Calculated properties

Compound & Symmetry & Case & Theory & Remark & Result & measured \\
\hline
ScGaN2(10-10) slab & R-3m, No. 166 & 3.6 Å thick & DFT (r2SCAN) & - & ionisation energy 4.4 eV & - \\
HgZnS2(11-20) slab & P3m1, No. 156 & 3.9 Å thick & HSE06@PBE & - & calculated lowest direct band-gap energy E_dir 3.240 eV & - \\
γ-HMnO2 & - & - & hybrid DFT (HSE06) & not the ground state & calculated widest gap in the density of states around EF 1.880 eV; calculated HOMO-LUMO gap 1.880 eV; maximum local spin moment 3.818 μB & - \\
Pt3NiSi4 & Pm, No. 6 & neutral Pt monovacancy (V_{Pt}) (site 3 of 3), supercell size: 32 atoms, reference: pure elements & DFT (r2SCAN) & - & formation energy E_f 1.8 eV & - \\
Ag2Cu3Al5 & C2/m, No. 12 & - & PET-OMat-S (machine-learned potential) & without LO-TO splitting & ω_max(Γ) 330 cm⁻¹ & - \\
NiAs-type nickel bismuthide(10-10) slab & - & 7.1 Å thick & DFT-PBE & - & work function φ 4.2 eV & - \\
Zr2TaSi9C12 & P31m, No. 157 & - & GFN1-xTB (tight binding) & - & N(E) within ~0.4 eV of EF 0.257 states/eV per atom; formation energy referenced to the P3m1 phases of TaSi3C4 and ZrSi3C4 -132.9 meV per atom & - \\
MgO & Fm-3m & F substituting for O, 6.25% F & DFT-PBEsol & doubtful & net spin magnetisation per cell 0.335 μB; maximum local spin moment 0.008 μB & - \\
TaMoS2Se2 & R3m, No. 160 & - & DFT (r2SCAN) & - & N(E) within ~0.4 eV of EF 0.332 states/eV per atom & - \\
Ag2O & - & (111) film, about 8 Å thick & revPBE & - & calculated lowest direct band-gap energy E_dir 0.669 eV & - \\
Al3As2Sb & Imm2, No. 44 & - & DFT-PBE & - & length of lattice vector a 4.169 Å; cell parameter along the b axis 12.51 Å; c-axis length 5.895 Å; ρ_calc 3.809 g/cm3; average nearest-neighbor distance ⟨dNN⟩ 2.515 Å; mean bond length at the Sb site for 4-fold coordination 2.665 Å & - \\
SnSb (tin antimonide) & I-4m2, No. 119 & (100) surface, 11.9 Å thick & DFT-PBEsol & doubtful: the k-mesh, or the interpolation on it, may be too coarse & N(E) within ~0.2 eV of EF 0.575 states/eV per atom & - \\
In2GaAlO6 & P-6m2, No. 187 & neutral O monovacancy (V_{O}) (next to 1 Al), 30-atom supercell & HSE06@PBE & - & calculated widest gap in the density of states around EF 1.796 eV; calculated HOMO-LUMO gap 1.175 eV & - \\
hcp Fe & P63/mmc & - & DFT (LDA) & - & length of lattice vector a 2.405 Å; c-axis length 3.804 Å; ρ_calc 9.729 g/cm3; average nearest-neighbor distance ⟨dNN⟩ 2.355 Å; shortest nearest-neighbor distance 2.355 Å & Fe (α, Im-3m): density = 7.87 g/cm³ \\
K2ZrO3 (potassium zirconate) & Pnma, No. 62 & Ba substituting for K (Ba_{K}), 1 of 8 replaced & SCAN & doubtful: it includes the strain energy of another functional's geometry & substitution energy 0.4 eV & - \\
hexagonal diamond silicon(10-10) slab & - & 6.7 Å film with H-terminated surfaces & DFT-PBEsol & doubtful: it includes the strain energy of another functional's geometry & E_surf with the bulk solid and H2 molecules as reference states 0.172 J/m2 & - \\